{"compound": "Ir2Si (012)", "space_group": "#62", "method": "LDA", "γ_surf [J/m²]": 2.5}
{"compound": "AlTi2V2N3", "space_group": "#194", "system": "neutral vacant N site", "method": "r²SCAN", "vacancy-induced Δμ_tot [Bohr magnetons]": 0.00}
{"compound": "Y2TlPb3 (151)", "space_group": "#65", "method": "r²SCAN", "WF [eV]": 3.6}
{"compound": "SiC6P2H18Cl4", "space_group": "#14", "method": "DD-r2SCANH", "bandgap difference (lowest direct − fundamental, DD-r2SCANH) [eV]": 0.00}